- nitrided SiO₂ on the 4H-SiC{0001} faces, C atom (bonded to 1 H at 1.11 Å and 3 Si at 1.87 to 1.93 Å; bonded to the added H; 0.9 Å into the 4H-SiC from the interface at the Si face (0001) of 4H-SiC) at interstitial H (charge +1; 2.0 Å into the 4H-SiC from the interface at the Si face (0001) of 4H-SiC) in a stack: PBEsol ΔSCF on HSE06 geometries (remark: atoms' shifts narrowly missed their lab check; one small model of the interface) core-level C 1s binding-energy shift (relative to the same atom without the defect) 0.72 eV, initial-state part of the C 1s shift (relative to the same atom without the defect) 0.65 eV, final-state (screening) part of the C 1s shift (relative to the same atom without the defect) 0.07 eV
- titanium aluminide (No. 123), freestanding 1.39-nm-thick (111)-oriented thin film, hkl in the 4-atom cell basis, number of atomic layers = 6: RPBE on rescaled r²SCAN geometries (remark: a lower magnetic state may have been missed) largest atomic magnetic moment 0.90 μB, lowest atomic magnetic moment (negative if opposed to the largest) -0.09 μB, net sum of the atomic magnetic moments (per 12-atom cell) 1.96 μB
- single C atom inserted into amorphous Ti₄₂C₁₇N₄₁, zero-point energy omitted, average of the model structures: r2SCAN (remark: not checked against measurements; the glass itself settled at a site, which makes this unsure; a most stable site has a host atom moved to another place, and a lower one may have been missed; a learned potential made the glass) solution energy at the most stable site (per atom, from diamond) 0.10 eV
- Si(111):H (1 H on each outermost Si), one impact of a neutral 25 eV Ar atom, at the instant of maximum force on the projectile, normal incidence onto a 0 K slab, aimed 0.1 Å from the highest Si, flight line 0.10 Å from H (1.5 Å above the top) and 0.10 Å from Si (at the top): r²SCAN+rVV10 on r²SCAN geometries (remark: not checked against measurements; one trajectory, not a mean) potential energy (relative to the slab at rest and the projectile far away) 7.37 eV
- CH₃CH(CH₃)NH_ads → CH₃CH(CH₃)N_ads + H_ads on aluminum-terminated Ni₂Al₃(101̄1): r²SCAN+rVV10//rev-vdW-DF2 (remark: not checked against measurements) reaction energy (each species adsorbed separately) -0.05 eV
- sapphire (alumina), (Ca(Al)–Hf(Al)) defect complex, charge +2, spin 1, about C1 symmetry, nucleus: Ca with 6 O at 2.06 to 2.38 Å, part of the defect, 4.13 Å from the atom with the most spin: DD-PBE0 on HSE06 geometries (remark: the isotropic part lacks core polarization) isotropic ⁴³Ca hyperfine coupling a -13.1 MHz, axial ⁴³Ca hyperfine coupling b (A∥ = a + 2b) -1.73 MHz
- clean Cu(100), surface Cu atom (bonded to 8 Cu, and to C of the adsorbate; 0.1 Å above the adsorbate-free surface's top heavy atom) beside intact adsorbed hexafluoroacetylacetone (enol), adsorption density 0.99 nm⁻²: r²SCAN on r²SCAN+rVV10 geometries Bader charge of Cu (ground state) 0.11 e, Bader charge of Cu (with the core hole, counting its charge) 0.60 e
- C dangling bond with three C back-bonds near the SiO₂-on-diamond(111) interface, 0.7 Å into the diamond from interface 1, total charge 0, reaction: C• + H2O → C-OH + H: r²SCAN + harmonic transition-state theory (remark: one path at one site in one model; an end point may not be fully relaxed; only H's modes are counted; no tunnelling; not checked against measurements) kinetic isotope effect on the forward rate, hydrogen over deuterium (at 125 °C) 8.1, kinetic isotope effect on the forward rate, hydrogen over deuterium (at 400 °C) 3.4, kinetic isotope effect on the reverse rate, hydrogen over deuterium (at 125 °C) 1.3, kinetic isotope effect on the reverse rate, hydrogen over deuterium (at 400 °C) 1.4
- ordered GeSe₀.₂₅S₀.₇₅ (No. 2), point defect Oᵢ, ordered alloy: DD-RSH-CAM distance from the O atom to its nearest neighbour, Ge (charge 0) 1.71 Å, distance from the O atom to its nearest neighbour, Ge (charge -2) 1.91 Å
- HCOOH adsorbed on the Mo(321) surface precovered with 1.2 × 10^14 C₆H₆/cm², periodic surface cell of 1.67 square nanometres: optB88-vdW//rev-vdW-DF2 (remark: the same calculation in rev-vdW-DF2 missed its lab check on clean surfaces; the clean surface's cell may differ in width) change in adsorption energy from the clean surface (positive if weaker) -0.07 eV
- silicon vacancy close to the Si(001)/HfSiO₄ interface, 4-fold Si-coordinated site in Si, 8.6 Å away from interface 1, where the upper Si(001) face meets HfSiO₄: TASK (remark: one site in one model; one charge is only metastable; the same calculation in HSE06 missed its lab check) transition level above valence band of Si (+1/0) -0.19 eV
- Sb substituting for Si at the coincidence interface of tetragonal MoSi₂(110) with bilayer graphene, interfacial area of 0.71 nm² per solute, 4:13 surface-cell matching, rotated 13.9°, strains of 2.1% and 1.8% applied to the graphene: rev-vdW-DF2 (remark: not checked against measurements; an idealized interface, with no sites tried inside the graphene) segregation energy from a substitutional site in bulk MoSi2 (negative if bound) (most stable site) -1.72 eV
- clean, distorted cubic TaN(100) surface, surface Ta atom (bonded to 5 N, and to Cl of the adsorbate; 0.6 Å below the adsorbate-free surface's top heavy atom; one of 2 alike) beside intact adsorbed SiH2Cl2, adsorption density 0.65 nm⁻²: r²SCAN on r²SCAN+rVV10 geometries (remark: the thin slab distorts; the surface is metastable, as it has a lower form; at best metastable, as a reacted form is lower) Bader charge of Ta (ground state) 1.78 e, Bader charge of Ta (with the core hole, counting its charge) 1.26 e, range of the initial-state Ta 4f7/2 shifts over the like atoms (highest less lowest) 0.08 eV
- ordered Ga₀.₂₅Al₀.₇₅P (No. 215), point defect Ce(Al), ordered alloy: r²SCAN with HSE06 band edges (remark: less sure for a partly filled d or f shell; not checked against measurements) transition level above valence band (+1/0) 0.65 eV, transition level below conduction band (+1/0) 1.66 eV
- germanium telluride (No. 160), polar rhombohedral structure, uniaxial tension along [101̄1], other stresses relaxed: r2SCAN distance between the Ge-Te neighbours that the load stretches most (at 0% tensile strain) 3.297 Å, distance between the Ge-Te neighbours that the load stretches most (at 1% tensile strain) 3.325 Å, distance between the Ge-Te neighbours that the load stretches most (at 2.5% tensile strain) 3.368 Å, distance between the Ge-Te neighbours that the load stretches most (at 5% tensile strain) 3.441 Å, distance between the Ge-Te neighbours that the load stretches most (at 7.5% tensile strain) 3.513 Å, distance between the Ge-Te neighbours that the load stretches most (at 10% tensile strain) 3.587 Å
- Cl on Se's site beside a vacancy of Se in the same plane in free-standing monolayer 2H-MoSe2: r²SCAN+rVV10 + spin-orbit coupling (remark: such values missed their lab check) transition level above valence band (+1/0) 0.40 eV, transition level below conduction band (+1/0) 1.07 eV, transition level relative to the vacuum level (+1/0) -5.08 eV, transition level above valence band (0/-1) 1.38 eV, transition level below conduction band (0/-1) 0.08 eV, transition level relative to the vacuum level (0/-1) -4.10 eV